Simulation summary

Task: estimate the PET-OMat-S (machine-learned potential) result for Ti6NiPt (space group Pm-3).
Answer: Hill-averaged shear modulus GH 51.89 GPa, Young's modulus (Voigt–Reuss–Hill average) 138.6 GPa, elastic stiffness constant C11 215.5 GPa, elastic stiffness constant C12 102.3 GPa, elastic stiffness constant C44 48.97 GPa and Poisson's ratio from the Hill-averaged bulk and shear moduli 0.335

Q: What does PBEsol give for monoclinic Y₂LaCaTe₄ (space group #10)?
A: The mean density of states in a window of roughly ±0.2 eV centred on EF is 0.524 states/eV per atom, the Hill-averaged shear modulus GH is 27.63 GPa, the Young's modulus (Voigt–Reuss–Hill average) is 71.74 GPa, the Poisson's ratio from the Hill-averaged bulk and shear moduli is 0.298, the longitudinal wave speed cL in a polycrystal is 3.989 km s⁻¹ and the polycrystalline transverse sound velocity is 2.139 km s⁻¹.